Computed values

splitting of chemisorbed AlHI₂ into adsorbed AlHI and an iodine adatom on Al-terminated θ-CuAl₂(001) was studied in optB88-vdW//rev-vdW-DF2 (remark: the same calculation in rev-vdW-DF2 missed its lab check), where its activation barrier relative to the adsorbed reactant equals 0.15 eV and its saddle-point energy with respect to the gaseous reactant equals -1.92 eV.

Within RPBE//rev-vdW-DF2, the F-transfer step from adsorbed SiF₂CH₃ to the Ir(111) surface, SiF₂CH₃* → SiFCH₃* + F* is found to have an activation barrier relative to the adsorbed reactant of 1.55 eV.

Within RPBE//rev-vdW-DF2, the conversion of the SiCl₃OC(CH₃)(CHC(CH₃)(O)) adsorbate to acetylacetonate and SiCl₃ adspecies at the Si-terminated (011) surface of the MnP-type phase of RhSi (unit cell with b < a < c) (acac: acetylacetonate) (remark: a lower, chelated state may have been missed) is found to have an activation barrier relative to the adsorbed reactant of 1.82 eV.

Within RPBE//rev-vdW-DF2, the reaction O2* → 2 O* on Al/Rh-terminated RhAl(110) (remark: it probably has a faster way to split) is found to have an activation barrier relative to the adsorbed reactant of 0.03 eV and a saddle-point energy with respect to the gaseous reactant of -0.67 eV.

Within RPBE//rev-vdW-DF2, the reaction IrH(PF3)4* → IrH(PF3)3* + PF3* on Al/Ir-terminated IrAl(110) (remark: a lower path, on which other bonds change too, may exist; the reactant is unbound in this method, so this means little) is found to have an activation barrier relative to the adsorbed reactant of 1.76 eV.

Within r2SCAN+rVV10//rev-vdW-DF2, the H-transfer step from adsorbed AlH₂ to the W(110) surface, AlH₂* → AlH* + H* (remark: the same calculation in rev-vdW-DF2 missed its lab check) is found to have an activation barrier relative to the adsorbed reactant of 0.07 eV.

*CH₃NH → *CH₃N + *H on the Co/Si-terminated CoSi(100) facet was studied in optB88-vdW//rev-vdW-DF2 (remark: the same calculation in rev-vdW-DF2 missed its lab check), where its activation barrier relative to the adsorbed reactant equals 1.45 eV.

the reaction CH3NC(CH3)NCH2* → CH3NC(CH3)NCH* + H* on Al-terminated RuAl(100) was studied in r2SCAN+rVV10//rev-vdW-DF2 (remark: the same calculation in rev-vdW-DF2 missed its lab check), where its activation barrier relative to the adsorbed reactant equals 1.57 eV and its saddle-point energy with respect to the gaseous reactant equals -1.89 eV.

the elementary step AlFI₂* + * → AlI₂* + F* on Al₃Ti(110) with Al termination was studied in rev-vdW-DF2 (remark: this method missed its lab check), where its activation barrier relative to the adsorbed reactant equals 0.52 eV and its saddle-point energy with respect to the gaseous reactant equals -1.88 eV.

Within optB88-vdW//rev-vdW-DF2, transfer of the CH₃C(O)CHC(CH₂)O ligand from adsorbed Ni(CH₃C(O)CHC(CH₂)O) to the Ni(111) surface, giving Ni* and CH₃C(O)CHC(CH₂)O* (remark: the same calculation in rev-vdW-DF2 missed its lab check) is found to have an activation barrier relative to the adsorbed reactant of 0.84 eV.

the reaction Ru(CO)* → Ru* + CO* on Ru/Si-terminated CsCl-type RuSi(110) was studied in rev-vdW-DF2 (remark: this method missed its lab check), where its activation barrier relative to the adsorbed reactant equals 0.47 eV.

the dissociation of CoO(acac)* into Co(acac)* and O* on Co(0001) (acac: acetylacetonate) was studied in r2SCAN+rVV10//rev-vdW-DF2 (remark: the same calculation in rev-vdW-DF2 missed its lab check; the saddle has no imaginary mode on a rigid slab), where its activation barrier relative to the adsorbed reactant equals 0.42 eV.

the reaction Rh(C2H4)2(Cp)* → Rh(cyclo[CCHCHCHCH])(C2H4)2* + H* on Rh(111) precovered with 12.7 H per nm² (1.57 nm² cell) was studied in r2SCAN+rVV10//rev-vdW-DF2 (remark: the same calculation in rev-vdW-DF2 missed its lab check on clean surfaces' barriers; the slab's lower magnetic state isn't used), where its activation barrier relative to the adsorbed reactant equals 0.47 eV and its change in transition-state energy from the clean surface, with both energies relative to the gas equals 0.21 eV.

Within RPBE//rev-vdW-DF2, the splitting of surface-bound Ta(HCl)(NH)Cl₃ into surface-bound Ta(NH)Cl₃ and HCl on the nitrogen-terminated (101̄1) face of the epsilon phase of TaN (remark: a reactant or product has no intact minimum; the top lies below the separated reactants or products) is found to have an activation barrier relative to the adsorbed reactant of -0.09 eV.

Within optB88-vdW//rev-vdW-DF2, the H-transfer step from adsorbed CH₃CH₂CH₂CH to the Ru(101̄5) surface, CH₃CH₂CH₂CH* → CH₃CH₂CH₂C* + H* (remark: the same calculation in rev-vdW-DF2 missed its lab check) is found to have an activation barrier relative to the adsorbed reactant of 0.16 eV.

the dissociation of adsorbed NH₃ into adsorbed NH₂ and H on N(CH₃)₂-precovered Mo(110) (4.5 N(CH₃)₂ per nm²) (1.12 nm² cell) was studied in r2SCAN+rVV10//rev-vdW-DF2 (remark: the same calculation in rev-vdW-DF2 missed its lab check on clean surfaces' barriers; the layer rearranges into a higher form than its reference, and a lower one may exist; the barrier may be too high, as the path starts above the reactants' lowest state), where its activation barrier relative to the adsorbed reactant equals 0.69 eV and its reverse activation energy relative to the separately adsorbed products equals 1.86 eV.